r²SCAN+rVV10 gives a Ga atom (in C4H12GaN2; bonded to 2 N, and to 2 O of the surface) of the adsorbed product of the step O-H* + Ga(NMe2)3 → O-Ga(NMe2)2* + HNMe2 on hydroxylated monoclinic HfO2(-111) surface (2.3 terminal OH/nm², 2.3 bridging OH/nm²) (areal coverage of 0.76 per square nanometer) (remark: the product may have lower forms) a smallest bonded Ga–N distance of 1.90 Å, a distance from Ga to its farthest bonded N neighbor of 1.93 Å, a min. Ga-O bond length (to surface) of 1.82 Å, a longest Ga–O bond length to the surface of 1.93 Å and a Δz above the uppermost heavy atom of the adsorbate-free surface of 0.4 Å.